Calculated properties

Calculations on an O vacancy near the interface of orthorhombic Hf0.5Zr0.5O2(100) on amorphous Al2O3 (at a depth of 0.1 Å in amorphous Al2O3 from interface 2, with 2 Al, 1 Hf and 1 Zr nearest neighbors) with HSE06 (remark: one site in one model; a lower structure may be missing; this method missed its lab check) yield a Fermi energy, from the orthorhombic Hf0.5Zr0.5O2 VBM, at which charge states +2 and 0 are equally stable of 4.23 eV, a (+2/0) charge transition level relative to the o-Hf0.5Zr0.5O2 CBM, measured downward of 1.33 eV, a +2/0 CTL referenced to the VBM of amorphous Al2O3 of 3.76 eV and a conduction band minimum of amorphous Al2O3 minus the (+2/0) charge transition level of 1.68 eV.